DFT (r2SCAN) predicts that an O atom (bonded to 3 In and 1 Ga; 3.29 Å from the defect) at an O vacancy (charge +2; the missing O was bonded to 1 In, 1 Ga and 1 Zn; nearest metals Zn at 2.3 Å, In at 3.3 Å, Ga at 3.3 Å and In at 3.6 Å) in amorphous InGaZnO4 of low density (4.75 g/cm³) (remark: such values missed their lab check; a learned potential made the glass) has a ¹⁷O C_Q of -4.07 MHz and a quadrupolar asymmetry parameter ηQ of 0.28.